Computed values

tetragonal Na4CuNiF8 (I4/mcm, no. 140) / PBE+U / largest local spin magnetic moment μ_spin: 1.850 μ_B
trigonal Rb2Co2Si2O7 (P-31m, no. 162) / DFT-r2SCAN / largest local spin magnetic moment μ_spin: 2.710 μ_B
Fe3AsO7 (R3m), spins ferromagnetic / HSEsol / largest local spin magnetic moment μ_spin: 4.235 μ_B
trigonal VMoSTe3 (P3m1, no. 156) / DFT-r2SCAN / largest local spin magnetic moment μ_spin: 1.188 μ_B
LiSr3VO6 (R-3c) / PBE+U / largest local spin magnetic moment μ_spin: 0.000 μ_B
cubic perovskite KMnF3 (Pm-3m, no. 221) / PBEsol+U / largest local spin magnetic moment μ_spin: 4.213 μ_B; vs measured: ordered moment 5.1 μB (perovskite, for Mn, neutron diffraction)
tetragonal Ti3VO8 (P-4m2, no. 115), -3% uniaxial strain parallel to [001] / DFT (LDA) / largest local spin magnetic moment μ_spin: 0.978 μ_B
hexagonal GdRh6Si4 (P-6m2, no. 187) / PBE+U / largest local spin magnetic moment μ_spin: 6.890 μ_B